Simulation summary

amorphous InGaZnO4 with a low mass density of 5.53 g cm⁻³, O atom (neighbours Zn at 1.96 Å (which has 4 O), Zn at 1.98 Å (4 O), In at 2.06 Å (5 O)), quenched structure 5, no defects, broadening of 1 eV, energy axis shifted so the ZnO peak matches experiment; LAK with a full core hole on r2SCAN geometries (remark: not checked against measurements; a learned potential made the glass); σ_peak (O K-edge absorption, 1st of 2 peaks) 0.78 Mb; σ_peak (O K-edge, 2nd of 2 peaks) 0.61 Mb
amorphous In-Zn oxide (In:Zn = 5:1), O atom (neighbours In at 2.04 Å (which has 6 O), In at 2.09 Å (6 O), In at 2.09 Å (5 O)), defect-free, quenched sample 5; r²SCAN (remark: not checked against measurements; a learned potential made the glass); initial-state O 1s binding energy relative to the average for oxygen in the defect-free film -0.49 eV
amorphous InZnO_x (In/Zn = 1/3), Zn atom (bonded to 4 O; 3.86 Å from the defect) at interstitial H (charge +1; as a hydroxyl; nearest metals Zn at 2.4 Å, Zn at 2.5 Å, Zn at 2.7 Å, In at 2.8 Å and Zn at 3.0 Å); LAK on r2SCAN geometries (remark: such values missed their lab check; a learned potential made the glass); ⁶⁷Zn quadrupole coupling C_Q (eQV_zz/h) -15.4 MHz
monoclinic ZrO2 (P21/c), Y on Zr's site next to interstitial H, in its lowest form at each charge; r²SCAN (remark: the pair may not be bound; not checked against measurements); defect relaxation volume in charge state -2 at EF = E_VBM 15.5 Å3; relaxation volume in charge state -2 with the Fermi level at the conduction band minimum 15.3 Å3; slope of defect formation energy vs. (001) biaxial tensile strain, charge state -2, Fermi level at VBM -175 meV/%; dE_f/dε (uniaxial stress ∥ [100], tensile ε > 0, q = -2, EF = E_VBM) -172 meV/%
atomic nitrogen occupying a subsurface interstice of silicon/titanium-terminated TiSi(210), axes b < c < a, 1.0 N atoms/nm², most stable site up to 2.15 Å deep; rev-vdW-DF2; lowest of three vibrational eigenfrequencies with only the N atom free to move 397 cm⁻¹; middle of the three vibrational frequencies of N (host atoms fixed) 437 cm⁻¹; highest of the three N normal-mode frequencies in a rigid host 593 cm⁻¹
amorphous InZnO_x (In/Zn = 1/1), Zn atom (bonded to 5 O at 1.96 to 2.20 Å), pristine structure from quench run 5; r²SCAN (remark: such values missed their lab check; a learned potential made the glass); ⁶⁷Zn quadrupole coupling C_Q (eQV_zz/h) -15.2 MHz; quadrupole asymmetry parameter η 0.10
polar Pca2₁ ZrO2 containing Mg on 6.25% of cation sites together with compensating O-site vacancies on 3.12% of O sites, (111) film with εxx = εyy = 0% in the film plane, one Zr30Mg2O62 SQS supercell, homogeneous reversal, former spacer layers carrying the polarization afterwards and former polar layers acting as spacers; r2SCAN+rVV10; V/N_cation at the transition state 33.84 Å3; theoretical E_gap (at the transition state) 4.13 eV
amorphous Ga-Zn oxide (Ga:Zn = 1:1), O atom (neighbours Ga at 1.86 Å (which has 4 O), Ga at 1.87 Å (4 O), Zn at 1.96 Å (4 O)), defect-free, quenched sample 1, 1 eV broadening, energy scale calibrated to ZnO's measured peak; r2SCAN with a full core hole (remark: such values missed their lab check; a learned potential made the glass); E_onset (O K-edge, σ = 0.25 Mb) 532.59 eV; centre of gravity of the oxygen K-edge X-ray absorption spectrum over 528–548 eV 538.54 eV; O K-edge XAS peak position (1st of 2 peaks) 534.5 eV; O K-edge photoabsorption peak location (no. 2 of 2) 538.1 eV
an O vacancy near the interface of orthorhombic HfO2(100) on amorphous SiO2, 5.0 Å into the amorphous SiO2 from interface 1, total charge 0, reaction: Si-Si + H2 → Si-H + H-Si; r2SCAN+rVV10 (remark: one path at one site in one model; may include a change elsewhere in the stack; not checked against measurements); initial-state energy relative to the isolated neutral site and gas-phase H2 -0.09 eV; energy at the top of the minimum-energy path relative to the unreacted neutral site and isolated H2 1.91 eV; FS energy referenced to the separated reactants, neutral site and gas-phase H2 -0.93 eV
Mo/o-Hf0.5Zr0.5O2/Mo stack in short circuit ((001)-oriented Pca2_1 film, (110)-oriented metal), 8 cation planes thick, ordered alloy, bcc Mo strained to fit the film, abrupt single-domain model, polarization counted from cubic fluorite, with Hf in place of all the outermost cations at its top interface, polarized toward the top interface; RPBE on r2SCAN+rVV10 geometries (remark: the same calculation in HSE06 missed its lab check); electron SBH at the interface on the tail side of the polarization vector 1.39 eV; electron SBH at the interface on the head side of the polarization vector 1.35 eV; EF − EV at the interface that the polarisation points away from 2.76 eV; φBp at the interface where P points from the film into the electrode 2.80 eV
adsorption structure of SiHCl3 on bare, non-hydroxylated β-Si3N4(0001), coverage 0.67 per nm², reacted: split into SiHCl2 (on N and Si) and Cl (on Si), 1 Si-Cl bond opened; HSE06-D3//r2SCAN+rVV10 (remark: not checked against measurements; the surface is metastable, as it has a lower form; other products may be lower); energy change on reactive adsorption of the gas-phase molecule (negative if exothermic) -4.25 eV
amorphous 5:1:3 indium-gallium-zinc oxide, Zn atom (bonded to 6 O; to 5 O without the defect; 2.92 Å from the defect) at interstitial H (charge -1; as a hydroxyl; nearest metals Ga at 2.3 Å, Zn at 2.4 Å, In at 2.7 Å, Zn at 2.8 Å and In at 2.9 Å); HSE06 on r2SCAN geometries (remark: such values missed their lab check; a learned potential made the glass; it may ionize in a larger cell; metals trap two of the electrons, and in HSE06 such forms are almost never as stable as charge +1; includes a lasting rearrangement of the glass); ⁶⁷Zn quadrupole coupling C_Q (eQV_zz/h) 15.8 MHz
YAl3N4 (Cm), substitutional Rh on the Al site, alloy with ordered site occupancy, 2a crystallographic site with 4 adjacent nitrogen atoms, 1.95 Å away on average; HSE (remark: less sure for a partly filled d or f shell; the host's gap may be too narrow); E(1+/2+) - E_VBM 0.80 eV; E_CBM - E(1+/2+) 2.93 eV; E(0/1+) - E_VBM 1.28 eV; E_CBM - E(0/1+) 2.45 eV; E(1−/0) - E_VBM 2.14 eV; E_CBM - E(1−/0) 1.59 eV
otherwise H-saturated Si(110) surface, gain peak (mostly the Ge-H stretch of GeH bonded to Ge and two Si) in the infrared difference spectrum (after less before, reacting groups only, field normal to the surface, 20 cm-1 line width) of the step GeH4(g) → GeH3* + H* (at two bonded surface atoms (bare Ge and bare Ge)), slab model with a cell area of 1.3 nm²; r2SCAN+rVV10 (remark: the product may have lower forms); harmonic frequency 2056 cm⁻¹
the aqueous cleavage of the Si-N bond of Si(NH2)2(OH)-NH2 (a cluster model of silicon nitride) by H3PO4 with H3O⁺, 3 further explicit waters, etchant at 1 mol/L, its parts already together, associative path; ωB97M-V/SMD//B3LYP-D4 (remark: this method missed its lab check; ωB97M-V's Si-N barriers are far below those from measured etch rates); contribution of the gas-phase electronic energy to Δ‡G at T = 25 °C 58.4 kJ mol⁻¹; continuum solvation component of the Gibbs free energy barrier at 25 °C 0.8 kJ mol⁻¹; ZPE correction to the activation free energy at 25 °C -13.4 kJ mol⁻¹; ΔH_therm contribution to ΔG‡(25 °C) 4.6 kJ mol⁻¹; −TΔS contribution to ΔG‡ at 25 °C -10.5 kJ mol⁻¹
ZnSe (F-43m) with I on 6.25% of the Se sites (1.4×10²¹ cm⁻³), periodic array of neutral dopants, at the undoped r2SCAN lattice, no spin-orbit coupling; LAK on r2SCAN geometries (remark: the same calculation in HSE06 missed its lab check); theoretical doping-induced band gap change between the host-like band edges 0.053 eV
OsAl (Pm-3m), Os diffusion via vacancies, host-atom diffusion; r²SCAN (remark: not checked against measurements; an upper bound; activation energies built on it missed their lab check); barrier to long-range 3D migration 2.83 eV
zincblende Si0.5Ge0.5 (F-43m), substitutional Se on the Si site, an ordered alloy, charge +1, spin 1/2, about Td symmetry, nucleus: Si with 4 Ge at 2.40 Å, 5.92 Å from the atom with the most spin, mean of 12 alike; HSE; net spin within the atom's Voronoi cell 0.008 electrons; s contribution to the site's PAW-sphere spin magnetisation 0.001 electrons; p-projected spin magnetization within the atom's PAW sphere 0.002 electrons
Bi solute atom in the [001]-tilt Σ5 (210) symmetric grain boundary of bcc Mo, solute concentration at the boundary of 1 atom/0.89 nm²; RPBE (remark: only its sign in r2SCAN was checked against measurements); free-surface minus interface segregation energy per solute atom (Rice-Wang, negative = embrittling), with the most stable site on either fracture surface -3.28 eV
amorphous 2:1:3 indium-gallium-zinc oxide, Zn atom (bonded to 4 O and 1 H; to 4 O without the defect; 2.18 Å from the defect) at an O vacancy with one H 2.6 Å away (charge -1; as H on metal; the missing O was bonded to 3 In and 1 Zn; the metals nearest to the vacant site are In at 1.8 Å, Zn at 2.3 Å, In at 2.3 Å, In at 2.6 Å and Zn at 2.8 Å); r²SCAN (remark: not checked against measurements; a learned potential made the glass; it may ionize in a larger cell; metals trap two of the electrons, and in HSE06 such forms are almost never as stable as charge +1; without the cell's charged background, about 0.2 eV higher per unit of positive charge; with the core hole its sign may differ); initial-state Zn 1s binding energy relative to the average for zinc in the defect-free film 0.14 eV; initial-state Zn 1s core-level binding energy shift relative to the same atom in the defect-free structure -0.12 eV
Cu2O (Pn-3m), N on O's site next to Zn on Cu's site, in its lowest form at each charge; DD-r2SCAN (remark: not checked against measurements); relaxation volume ΔV_rel of the 0 charge state 1.2 Å3; dE_f/dε for biaxial strain in the (001) plane, tension positive, q = 0 -2 meV/%; dE_f/dε for uniaxial stress ∥ [110] (ε > 0 in tension, q = 0, min. over orientations) -3 meV/%; strain derivative of the defect formation energy for uniaxial stress along [110] (tensile strain positive), charge state 0, maximum over defect orientations 2 meV/%
Ir(CH3)3F3 + Al(CH3)3 → Ir(CH3)4F2 + Al(CH3)2F (gas-phase ligand exchange); PW6B95-D3(BJ)//ωB97X-D3(BJ) (remark: not checked against measurements; part of the path wasn't followed, so the barrier may be higher; strong spin-orbit coupling is left out); transition-state enthalpy at 298 K (relative to the separated reactants, doublet path) -77.4 kJ/mol
zincblende BAs, substitutional Cl on the As site, neutral defect with 2 unpaired electrons; HSE06 (partly with r2SCAN force constants) + T-matrix (remark: not checked against measurements; leaves out scattering by the defect's spin or reorientation; from a small supercell, whose images affect the defect strongly); minimum resonant phonon-scattering frequency, sharp or broad, from the phase shifts δ(ω) 3.6 THz
amorphous 1:4:1 indium-gallium-zinc oxide, O atom (bonded to 2 Ga and 1 Zn; to 1 In, 2 Ga and 1 Zn without the defect; 3.89 Å from the defect) at an O vacancy holding one H (charge -1; as H on metal; the missing O was bonded to 1 In, 1 Ga and 2 Zn; nearest metals Zn at 1.9 Å, Zn at 2.0 Å, Ga at 2.2 Å, In at 2.2 Å and Ga at 3.4 Å); r²SCAN (remark: such values missed their lab check; a learned potential made the glass; metals trap two of the electrons, and in HSE06 such forms are almost never as stable as charge +1; includes a lasting rearrangement of the glass; the sign means little, as η is near 1); oxygen-17 quadrupolar coupling C_Q 3.87 MHz; quadrupole asymmetry parameter η 0.91